Calculated properties

r²SCAN run on NiPdRhS4 [Imma] finished: imaginary part of the interband dielectric function at 0.5 eV = 46, imaginary part of the interband dielectric function at 0.75 eV = 30, imaginary part of the interband dielectric function at 1 eV = 24, imaginary part of the interband dielectric function at 1.25 eV = 21, imaginary part of the interband dielectric function at 1.5 eV = 17, imaginary part of the interband dielectric function at 2 eV = 15
r²SCAN run on Ca6Au3Ge5 [Cm] finished: V/N = 23.4 A^3/atom
HSE run on Ag₂BO₂F [Cmcm, no. 63] finished: calculated energy band gap = 2.69 eV
r²SCAN run on Y₄CNSe₂ [P2/m, no. 10] finished: unscreened free-electron (Drude) plasma energy = 3.60 eV, smallest eigenvalue of the unscreened plasma frequency tensor = 2.93 eV, lowest plasmon excitation energy = 1.30 eV, energy width of the transparent range above the plasmon = 0.34 eV, total solar absorptance of an opaque surface = 65 %, daylight transmittance of a 10 nm film = 56 %
r²SCAN run on Sc₄Ir₂PtZn [R-3m, no. 166] finished: CIELAB lightness L* = 72, a* coordinate in CIELAB color space = 2, b* = 14, chroma in the CIE L*a*b* colour space = 15
r²SCAN run on NaCu₃TiSe₄ [P-43m, no. 215] finished: heat of formation = -0.80 eV/atom
r²SCAN run on YSe₂ (yttrium diselenide) [P4/nmm, no. 129] finished: closest Se–Se contact distance = 2.88 Å, Y–Se nearest-neighbor distance = 2.97 Å
r2SCAN+U+rVV10 run on K₂HgMnCl₆ [P-1, no. 2] finished: K 3p electron count per atom (filled states) = 6.0, occupied K 3p band center relative to the valence band maximum = -12.53 eV, Hg 5d electron count per atom (filled states) = 10, occupied Hg 5d band center relative to the valence band maximum = -6.11 eV, Mn 3d electron count per atom (filled states) = 5.2, occupied Mn 3d band center relative to the valence band maximum = -3.19 eV
r2SCAN+rVV10 run on Cd2ZnSe3 [Imm2] finished: modulus of rigidity = 18.3 GPa, modulus of elasticity in tension = 49.7 GPa, negative ratio of transverse to axial strain = 0.36, density = 5.56 g/cm^3, inverse volume compressibility = 58.0 GPa, universal anisotropy index (5G_V/G_R + K_V/K_R − 6) = 1.1
r2SCAN+rVV10 run on Ca₂AsP [P-6m2, no. 187] finished: energy above the convex hull = 17 meV per atom, cohesion energy = 4.03 eV/atom, density = 3.10 g/cm^3
r²SCAN run on Y₃Rh₈In [R3m, no. 160] finished: imaginary part of the interband dielectric function at 0.5 eV = 93, imaginary part of the interband dielectric function at 0.75 eV = 71, imaginary part of the interband dielectric function at 1 eV = 57, imaginary part of the interband dielectric function at 1.25 eV = 42, imaginary part of the interband dielectric function at 1.5 eV = 42, imaginary part of the interband dielectric function at 2 eV = 29
r2SCAN+U run on Ti2VO5(OH) [P21/c] finished: total magnetic moment per atom = 0.20 μ_B/atom
r²SCAN run on Sc₆Si₂SbSe₃ [C2/m, no. 12] finished: modulus of rigidity = 50.6 GPa, modulus of elasticity in tension = 125 GPa, negative ratio of transverse to axial strain = 0.23, density = 4.41 g/cm^3, inverse volume compressibility = 78.0 GPa, universal anisotropy index (5G_V/G_R + K_V/K_R − 6) = 0.36
r²SCAN run on SrAg₂InS₄ [I-42m, no. 121] finished: resistivity × MFP, worst axis = 457 ×10⁻¹⁶ Ω m²
r2SCAN+rVV10 run on CsAgZnCl₄ [P2₁/m, no. 11] finished: V/N = 27.0 A^3/atom
r²SCAN run on BaZnOS [Pca21] finished: m_e* = 0.31 m_e
r²SCAN run on Ba₂Pd₃In₆ [P-62m, no. 189] finished: principal EFG component V_zz at the Ba site = 0.50 ×10²¹ V/m², asymmetry parameter of the electric field gradient at Ba = 0.00, magnitude of C_Q(Ba) = 2.83 MHz, Ba NQR frequency ν_NQR (highest line) = 1.41 MHz, principal EFG component V_zz at the Pd site = 6.78 ×10²¹ V/m², asymmetry parameter of the electric field gradient at Pd = 0.01
r²SCAN run on Sr₂Ni₃PdAs₄ [P-4m2, no. 115] finished: unscreened free-electron (Drude) plasma energy = 3.77 eV, smallest eigenvalue of the unscreened plasma frequency tensor = 2.76 eV, lowest plasmon excitation energy = 15.33 eV, plasmonic figure of merit −ε′/ε″ at 633 nm = 0.68, total solar absorptance of an opaque surface = 42 %, daylight transmittance of a 10 nm film = 49 %
r2SCAN+U run on MgInVO4 [P4122] finished: total magnetic moment per atom = 0.00 μ_B/atom
r²SCAN run on NbRuGe [Pnma, no. 62] finished: Nb 4d PDOS at E_F (states/eV/Nb atom) = 1.03, Ru 4d PDOS at E_F (states/eV/Ru atom) = 0.94, Ge 4s PDOS at E_F (states/eV/Ge atom) = 0.014, Ge 4p PDOS at E_F (states/eV/Ge atom) = 0.12
r2SCAN+rVV10 run on Cr₂Te₂Se [R-3m, no. 166] finished: Se 4p electron count per atom (filled states) = 4.8, occupied Se 4p band center relative to the valence band maximum = -4.22 eV
r²SCAN run on Sc3MgO [Cmcm] finished: Sc 3d electron count per atom (filled states) = 1.9, Sc 3d-band center vs. E_F (occupied states) = -1.26 eV, O 2p electron count per atom (filled states) = 5.0, O 2p-band center vs. E_F (occupied states) = -6.47 eV
r²SCAN run on ZrPdSn [Pnma, no. 62] finished: principal EFG component V_zz at the Zr site = -3.17 ×10²¹ V/m², asymmetry parameter of the electric field gradient at Zr = 0.46, magnitude of C_Q(Zr) = 13.5 MHz, Zr NQR frequency ν_NQR (highest line) = 3.89 MHz, principal EFG component V_zz at the Pd site = -1.74 ×10²¹ V/m², asymmetry parameter of the electric field gradient at Pd = 0.53
r²SCAN run on LaNiAsN [P4/nmm, no. 129] finished: ε′(633 nm) = 8.2, imaginary part of the dielectric function at 633 nm = 6.1